[r2SCAN+rVV10] boron adatom on hafnium (0001) (remark: not checked against measurements; the slab's magnetism may be an artefact): energy change on adsorbing an isolated atom on the surface (negative if bound) = -5.770 eV
[r²SCAN] amorphous Ga-Zn oxide (Ga:Zn = 5:1), O atom (bonded to 3 Ga; to 2 Ga and 1 Zn without the defect; 1.63 Å from the defect) at an O vacancy (charge +2; the missing O was bonded to 3 Ga; nearest metals Ga at 1.9 Å, Ga at 2.2 Å, Ga at 2.3 Å, Ga at 3.0 Å and Ga at 3.5 Å) (remark: such values missed their lab check; a learned potential made the glass): C_Q(¹⁷O) = 5.42 MHz, ηQ = 0.35
[HSE] interstitial H near the interface between nitrided SiO₂ and the (11-20) face of 4H-SiC, 1.4 Å into the amorphous SiO2 from interface 1, bonded to 1 N at charge +1, bonded to 1 Si at charge -1 (remark: one site in one model; its depth differs with its charge; this method missed its lab check; includes rebonding): offset ΔQ of the potential energy minima in the configuration coordinate diagram, +1/-1 = 5.8 amu^½ Å
[optB88-vdW//rev-vdW-DF2] surface-bound Ni(CH₂CHCH₂) on aluminum-terminated NiAl(100) (remark: the same calculation in rev-vdW-DF2 missed its lab check): formation energy w.r.t. Ni(s) + CH₄(g) + H₂(g) = 1.14 eV
[optB88-vdW//rev-vdW-DF2] CH₃CH₂I* dissociation to CH₂CH₂I* and H* on Ru(0001) with 1.9 preadsorbed methylcyclopentadienyl groups per nm², 1.59 nm² cell (remark: not checked against measurements; an adsorbed state may be short-lived): ΔE_rxn (species adsorbed separately) = 0.12 eV
[r2SCAN+rVV10//rev-vdW-DF2] SiBrCH₃(a) → SiCH₃(a) + Br(a) on the Mo(110) facet (remark: the same calculation in rev-vdW-DF2 missed its lab check; the saddle is mainly another motion than the bond's breaking): activation barrier relative to the adsorbed reactant = 0.05 eV
[r2SCAN on rescaled PBEsol geometries] cubic Ni (Fm-3m), free-standing (110) nanofilm (thickness 0.73 nm), 6 atomic layers, 300 K, current along [1-10] (remark: not checked against measurements): ballistic conductance divided by width (Gb/W) = 14.7 G₀/nm, ballistic conductance per unit cross-sectional area = 1.55 ×10¹⁵ S/m², ratio of ballistic conductance per cross-sectional area to that of the bulk = 0.911, ratio of electrical conductivity to that of the bulk for a common constant relaxation time = 0.964, ratio of majority-spin to total ballistic conductance = 35 %
[HSE] baddeleyite-type HfO₂, vacancy–Lu defect pair (Va_{O}–Lu_{Hf}), charge 0, spin 1/2, on the O site with 3 Hf at a mean 2.08 Å, about C1 symmetry, nucleus: Hf with 6 O at 2.03 to 2.22 Å, with the most spin (remark: hardly checked against measurements for such a metal; the orbital term is left out, and may be large; the isotropic part lacks core polarization): isotropic hyperfine coupling constant of ¹⁷⁷Hf = 172 MHz, ¹⁷⁷Hf anisotropic hyperfine parameter b (A∥ = a + 2b) = 13.9 MHz
[optB88-vdW on rev-vdW-DF2 geometries] clean silver (111) surface, ordered monolayer of the carboxylic acid C12H24O2 (R-COOH → RCOO* + ½ H2, R = undecyl), 3.97 molecules per nm², 2 per cell (remark: this kind of calculation missed its lab check; such changes were mostly too negative; noisy by about 0.05 eV): work function shift relative to the uncoated surface = -0.06 eV
[r²SCAN] NbAl3 (I4/mmm), D022 structure, in biaxial tension in (100), equal strains in the plane, free along its normal (remark: past the first instability in r2SCAN): change in volume when biaxially strained by 10% = 13.2 %, change in volume when biaxially strained by 11% = 14.1 %, change in volume when biaxially strained by 12% = 14.4 %, change in volume when biaxially strained by 14% = 6.8 %
[rev-vdW-DF2] AlI₃ on the CH₃O-modified Al₃Ta(110) slab (aluminum termination, initial CH₃O surface density 8.6 per nm²), 1.4 nm² cell (remark: this method missed its lab check on clean surfaces; an adsorbed state may be short-lived; the layer has a lower arrangement that the search missed): adsorption energy (negative values indicate binding) = -0.59 eV
[HSE06 on r2SCAN geometries] amorphous In-Ga-Zn oxide (In:Ga:Zn = 1:3:6), Zn atom (bonded to 4 O at 1.94 to 2.09 Å), defect-free, quenched sample 6 (remark: such values missed their lab check; a learned potential made the glass): ⁶⁷Zn quadrupole coupling C_Q (eQV_zz/h) = 21.6 MHz
[ωB97X-D3(BJ)] the reactant complex of the gas-phase ligand exchange Mo(CH2CHCH2)Cp(CO)2 + AlI3 → MoCpI(CO)2 + Al(CH2CHCH2)I2, singlet: distance between the Mo and C atoms whose bond is broken in the reaction = 2.21 Å, Mo-C Mayer bond order (bond broken by the reaction) = 1.96, distance between the Al and I atoms whose bond is broken in the reaction = 2.49 Å, Al-I Mayer bond order (bond broken by the reaction) = 1.09, Mo–I separation for the bond created by the reaction = 4.69 Å, Mo–I Mayer BO (bond made in the reaction) = 0.00
[HSE06 ΔSCF on r2SCAN+rVV10 geometries] hydroxylated monoclinic ZrO2(001), with 7.5 bridging OH per nm², N atom (in C9H17N2Zr; bonded to 2 C and Zr) of the adsorbed product of the step O-H* + ZrCp(NMe2)3 → O-Zr(C5H5)(NMe2)2* + HNMe2, coverage 0.93 per nm² (remark: its lab check passed, but had no case like this; the product may have lower forms): BE(N 1s) relative to E_vac of the surface prior to adsorption (single-line experimental calibration) = 402.26 eV
[transition-state theory with Eckart tunneling on CCSD(T)//ωB97X-D3(BJ)] homogeneous gas reaction in which Ir(CH₂CHCH₂)(CO)₂ oxidatively adds CH₄ to afford IrH(CH₂CHCH₂)(CH₃)(CO)₂ (remark: the same calculation in ωB97M-V missed its lab check on rates; may be far slower at low pressure; its basis overbinds saddles with such heavy atoms, so the barrier is probably too low): decadic logarithm of the reaction rate constant in cm³ per molecule per second at 100 °C in the high-pressure limit = -31.1, decadic logarithm of the reaction rate constant in cm³ per molecule per second at 200 °C in the high-pressure limit = -27.3, decadic logarithm of the reaction rate constant in cm³ per molecule per second at 300 °C in the high-pressure limit = -24.7, decadic logarithm of the reaction rate constant in cm³ per molecule per second at 400 °C in the high-pressure limit = -22.9
[r²SCAN] a-InGaO (In:Ga = 2:1), O atom (bonded to 4 In and 1 Ga; 2.86 Å from the defect) at an O vacancy holding one H (charge +1; as H on metal; the missing O was bonded to 4 In; nearest metals In at 2.0 Å, In at 2.2 Å, In at 2.3 Å, In at 2.6 Å and In at 3.6 Å) (remark: such values missed their lab check; a learned potential made the glass; the sign means little, as η is near 1): C_Q(¹⁷O) = 0.68 MHz, ηQ = 0.96
[r2SCAN-D4/SMD//B3LYP-D4] reaction Si(OSiH₃)₃-OSiH₃ + HF + HCl (aq, Si-O cleavage, SiO₂ cluster model), 3 further explicit waters, etchant at 1 mol/L, its parts already together, associative path (remark: this method missed its lab check; in ωB97M-V/SMD it lies below a neighboring minimum, so is no barrier from that side): Gibbs free energy of the second transition state (H transfer) relative to the separated reactants at 25 °C = 58.3 kJ/mol
[PBEsol on HSE06 geometries] wurtzite AlN (P63mc), Tc on Al's site, charge -2, spin 2, about Cs symmetry, nucleus: Al with 4 N at 1.87 to 1.90 Å, 5.09 Å from the atom with the most spin, mean of 2 alike: atomic spin population (Voronoi partitioning) = 0.007 electrons
[PBE0-D3(BJ)/SMD//B3LYP-D4 with no outer waters] the aqueous conversion of [Mn(C6H6O7)(H2O)3] (octahedral, sextet, ligand bound by 1 alcohol OH and 2 carboxyl O, protonated at carboxyl O and coordinated alcohol O) to [Mn(C6H6O7)(H2O)5] (octahedral, sextet, ligand bound by 1 carboxyl O, protonated at alcohol O and carboxyl O), balanced by liquid water; ligand, in any protonation state: citrate (remark: not checked against measurements): change in standard Gibbs free energy at 25 °C = 13.0 kJ/mol
[r2SCAN+rVV10 on rescaled rev-vdW-DF2 geometries] Ir_Ti in TiSi₂(131) (C54 phase, Si/Ti termination, site depth 2.8 Å), axes a < b < c (remark: the same calculation in rev-vdW-DF2 missed its lab check on pure metals): E_f(Ir_Ti) with respect to solid Ir and Ti = 0.79 eV, segregation energy relative to the equivalent site 4.6 Å below the surface (negative if this site is favored) = 0.32 eV
[rev-vdW-DF2//r2SCAN+rVV10] α-cristobalite SiO₂(101) at a hydroxyl coverage of 4.9 nm⁻² (one OH per silanol Si), reaction O-Ta(NMe2)4* → O-TaH(NMe2)3* + MeN=CH2 (β-hydride elimination; following O-H* + Ta(NMe2)5 → O-Ta(NMe2)4* + HNMe2; the grafted Ta is bonded to one O of the surface), 1.63 nm² cell (remark: not checked against measurements; a lower path may exist; the saddle may be that of another motion): Ea = 1.80 eV, transition-state energy relative to the adsorbed products = 0.09 eV, largest energy rise from any state to any later state along the reaction coordinate, including product desorption = 2.08 eV
[rev-vdW-DF2] Si₃H₈* → SiH₃SiHSiH₃* + H* on Br-precovered, Si-terminated NbSi₂(10-12) (6.5 Br/nm²), 1.53 nm² cell (remark: this method missed its lab check on clean surfaces' barriers; the surface itself rearranges; the layer rearranges into a higher form than its reference, and a lower one may exist; an adsorbed state may be short-lived; the barrier may be far too high, as the top wasn't joined to the reactant; getting through the layer probably has a higher barrier; no saddle, as the path falls straight to the products): energy at the proposed path's maximum minus that of the non-interacting adsorbed products = 0.81 eV
[r²SCAN] amorphous Ga2O3, O atom (bonded to 3 Ga; 3.61 Å from the defect) at interstitial H (charge +1; as a hydroxyl; nearest metals Ga at 2.5 Å, Ga at 2.5 Å, Ga at 2.7 Å, Ga at 2.9 Å and Ga at 3.1 Å) (remark: not checked against measurements; a learned potential made the glass; without the cell's charged background, about 0.2 eV higher per unit of positive charge; with the core hole its sign may differ): initial-state O 1s core-level binding energy shift relative to the O average in the defect-free film = 0.38 eV, O 1s BE shift (initial state only, same atom, defective minus pristine) = 0.01 eV
[RPBE//rev-vdW-DF2] RhCl₃ on the Al/Rh-terminated (110) surface of RhAl at an initial CH₃ coverage of 7.9 nm⁻², 1.01 nm² cell (remark: the same calculation in rev-vdW-DF2 missed its lab check on clean surfaces; an adsorbed state may be short-lived): adsorption energy (negative values indicate binding) = 0.69 eV
[PBEsol on r2SCAN geometries] trigonal V₂N (P-31m), Sn dissolved, rich limits set by the pure elements or spontaneous vacancies, ignoring other compounds (remark: not checked against measurements): equilibrium interstitial diffusion activation energy Q in the V-rich limit, measured from its lowest-energy site = 5.39 eV, equilibrium interstitial diffusion activation energy Q in the N-rich limit, measured from its lowest-energy site = 7.08 eV
[TASK] oxygen vacancy with incorporated sulfur near the interface between amorphous HfO₂ and the amorphous SiO₂ beneath it, 0.3 Å into the amorphous HfO2 from interface 1 (remark: one site in one model; the glass itself may hold the carrier; includes a wider rearrangement of the stack; the same calculation in HSE06 missed its lab check): (+2/0) charge transition level above the VBM of amorphous HfO₂ = 0.89 eV
[HSE06 + one-dimensional multiphonon theory] diamond cubic Si (Fd-3m), Ge on Si's site next to interstitial Si, net spin 1 μB at charge +1 and 0 μB at charge 0, in a metastable form at charge 0 (remark: one charge is never the lowest (negative U); it has rearranged away from the named sites; the carrier changes its orbital on the way; one vibration describes it poorly; from an extrapolated curve; other routes probably dominate; such values missed their lab check badly, and real capture can be far faster): direct multiphonon electron capture cross-section at 300 K, charge state +1 = 4.6e-15 cm², direct multiphonon electron capture cross-section at 150 K, charge state +1 = 1.8e-15 cm², direct multiphonon electron capture cross-section at 450 K, charge state +1 = 7.7e-15 cm², direct multiphonon electron capture coefficient at 300 K for the defect in charge state +1 = 9.6e-08 cm³/s, activation energy of the electron capture cross-section near 300 K, charge state +1 = 0.04 eV
[HSE] ZB InP, P–Mg defect pair (P_{In}–Mg_{In}), in its lowest form at each charge: ε(0/-1) − E_VBM at ΔV/V = -1.5% (hydrostatic) = 1.286 eV, (0/-1) transition level above the valence band maximum under -2% biaxial (001) in-plane strain, for the lowest-energy orientation = 1.229 eV, (0/-1) charge transition level above the VBM at -1% strain under uniaxial stress along [110], most favorable defect orientation = 1.238 eV, (0/-1) charge transition level above the VBM at +1% strain under uniaxial stress along [110], most favorable defect orientation = 1.263 eV
[optB86b-vdW] monolayer ZrSSe on monolayer SnS₂, Se-Zr-S from the bottom, in AbC BcA stacking, sites lettered from the bottom, anions in capitals, strained to a common lattice (remark: not checked against measurements): electrostatic potential difference (vacuum above minus vacuum below) = 111.7 mV, interlayer shear frequency ωS in the rigid-layer model = 15.1 1/cm, interlayer breathing mode frequency in the rigid-layer approximation = 33.9 1/cm
[PBEsol ΔSCF on r2SCAN+rVV10 geometries] bare Co(0001) surface, I atom (bonded to Si, and to 2 Co of the surface; one of 2 alike) of intact adsorbed SiH2I2, coverage 1.19 per nm² (remark: its lab check passed, but had no case like this; at best metastable, as a reacted form is lower): BE(I 3d5/2) relative to the Fermi edge with single-line experimental calibration = 620.60 eV
[r²SCAN] rutile MgF2 (P42/mnm), O on F's site: distance between O and its nearest neighbor F in the +3 charge state = 1.43 Å, displacement of O from the lattice site in charge state +3 = 1.72 Å
[r2SCAN+rVV10//rev-vdW-DF2] H atom on hexafluoroacetylacetonate-precovered Rh(111), 1.3 hfac per nm², 1.57 nm² cell, hfac: hexafluoroacetylacetonate (remark: the same calculation in rev-vdW-DF2 missed its lab check on clean surfaces; the slab's lower magnetic state isn't used; the clean surface's cell may differ in width): change in adsorption energy relative to the clean surface (positive = weaker binding) = 0.03 eV